r-Al₂Ti, Zn_Al defect (next to 6 Al and 6 Ti), 1 in 16; PET-OMat-S (machine-learned potential); substitutional energy: 0.30 eV
orthorhombic PdPtSi₂ (space group Pmn2₁, #31), (010) facet, 16.6 Å film; PBEsol; E_vac − EF: 4.93 eV
tetragonal Al₂CuNi (space group P4/mmm, #123); PBE; ΔHf: -0.45 eV/atom
trigonal In₂SeS (space group P3m1, #156), 2D sheet, 3 layers; HSE06@PBE (remark: doubtful); electron affinity (EA): 4.65 eV
monoclinic NaH₄PO₅ (space group P2₁/m, #11); PBEsol; average electron effective mass: 0.51 m_0
MgZn3O4 (space group Pm-3m), neutral Zn vacancy, 32-atom cell; PBE; mean outward displacement of first-shell atoms from the defect site: 0.149 Å; maximum host-atom displacement: 0.150 Å
MoPt2-type Pt₂V; PBE; mean density of states in a window of roughly ±0.2 eV centred on EF: 0.677 states/eV per atom; Fermi-surface average of vF: 4.678 10⁵ m/s
SiO₂, (001) thin film, about 7 Å thick; r2SCAN+rVV10; calculated Eg: 4.07 eV